Simulation summary

r²SCAN predicts that Co2LaSb2 (#129) has a formation energy from the elements of -0.50 eV/atom.

r²SCAN gives Mn2Rh9Cu (P4/mmm) a formation energy from the elements of -0.12 eV/atom.